First-principles data

Calculations on TaMo7 (Im-3m) with DFT-PBEsol yield a K0 of 273 GPa.
With GFN1-xTB (tight binding), we obtain for Ge3Si11 (R3m) an atomic volume of 22.4 Å³ per atom.
Calculations on NiAgIn4 (P4/mmm) (under 1.5 GPa) with DFT-r2SCAN yield a lattice parameter a of 4.392 Å, a cell length c of 6.595 Å, a density of 8.170 g/cm3, a nearest-neighbor distance averaged over all atoms of 2.690 Å, a minimum distance from Ni to its nearest neighbors of 2.661 Å and a d_max from Ni to its first coordination shell of 2.661 Å.
With DFT-HSE06, we obtain for HfHgCu4 (F-43m) a heat of formation of -0.14 eV atom⁻¹.
With vdW-DF3-opt2, we obtain for Cu2CdGeSe3Te (Cm) (-1% uniaxial deformation along [010]) a strain energy Es of 0.540 meV/atom and an applied uniaxial stress (σ > 0 for tension) of -0.572 GPa.
With DFT-r2SCAN, we obtain for Cs4AuI2Cl (P2/m) (remark: doubtful) an effective mass of electrons of 0.60 m_e.
With MACE-MPA-0 (machine-learned potential), we obtain for In5P4Sb (Cm) a heat of formation of -0.19 eV atom⁻¹.
Calculations on 1T-palladium ditelluride (-2% uniaxial deformation along [11-20]) with DFT-r2SCAN yield a N(E) within ~0.2 eV of EF of 0.460 states/eV per atom, an average Fermi velocity of 6.600 10⁵ m/s, a strain energy Es of 2.372 meV/atom and an applied uniaxial stress (σ > 0 for tension) of -1.604 GPa.
With HSE12, we obtain for Ni7Ge (Fm-3m) (+3.6% equibiaxial strain in (001)) (remark: doubtful) an atomic volume of 12.3 Å³ per atom.
With r²SCAN+SOC, we obtain for B5N2P2Sb (R3m) (remark: doubtful) a N(E) within ~0.2 eV of EF of 0.137 states/eV per atom.
With PBE0-1/3, we obtain for indium(III) phosphide (under +1.2% shear between [110] and [001]) a calculated minimum direct energy gap of 2.486 eV. As measured, unstrained InP (F-43m) has a band gap of 1.35 eV (300 K).
Calculations on CsInW2O8 (P-3m1) ((10-10) biaxial strain, ε∥ = -3%, ε⊥ = 0) with DFT-PBEsol yield a total (electronic + ionic) dielectric constant of 5.7.